CeScNi4 [F-43m]
functional: DFT (r2SCAN)
mass density: 8.11 g/cm^3
cohesive energy: 4.81 eV atom⁻¹
density of states at the Fermi energy: 1.08 per eV per atom

Ca2OsH6 [Fm-3m]
functional: DFT (PBE)
mass density: 4.83 g/cm^3
energy above the convex hull of competing phases: -221 meV per atom
cohesive energy: 3.47 eV atom⁻¹

orthorhombic Li5Pd6In5 [#47], spin polarisation off
functional: r2SCAN+rVV10
mass density: 7.96 g/cm^3
cohesive energy: 3.52 eV atom⁻¹
density of states at the Fermi energy: 0.352 per eV per atom

hexagonal Hf3Ta2Ge3C [#193]
functional: DFT (r2SCAN)
mass density: 12.97 g/cm^3
energy above the convex hull of competing phases: -61 meV per atom
cohesive energy: 6.84 eV atom⁻¹
density of states at the Fermi energy: 0.11 per eV per atom